DFT-r2SCAN gives V3Rh2Ir (No. 65) a volume per atom of 13.6 Å3/atom. DFT-r2SCAN predicts that Ta3V2B6 (No. 65) has a volume per atom of 9.9 Å3/atom. DFT-r2SCAN gives FeCo3P4 (No. 6) a volume per atom of 11.2 Å3/atom. DFT-r2SCAN predicts that Y4CoZn3 (No. 123) has a volume per atom of 21.9 Å3/atom.